First-principles data

Ba3SrO8 (Immm)
functional: r²SCAN
enthalpy of formation: -2.07 eV atom⁻¹

RaSrBr4 (R-3m), neutral Br vacancy (4-fold site), 24-atom cell
functional: r²SCAN
average outward breathing displacement of the defect's nearest neighbours: -0.045 Å
max. displacement of host atoms: 0.106 Å